Computed values

Crystal  Case  Method  Remark  γDW [mJ/m²]  Em of the whole wall for one step, with O retained in its cation tetrahedron [mJ/m²]  Field that eliminates the Peierls barrier for rigid wall motion at 0 K, with oxygen retained in its cation tetrahedron [MV/cm]  Difference in polarization between the two sides of the wall, O staying in its cation tetrahedron [μC/cm²]  Domain-wall expansion (wall-normal) [pm]
the 180° domain wall on (010) in polar orthorhombic (Pca21) HfO2  with the tetragonal pattern kept and the polar layers shifted by half a cell, at -3% biaxial strain across the polar axis  r2SCAN+rVV10  not checked against measurements  480.9  115.9  5.3  126.9  10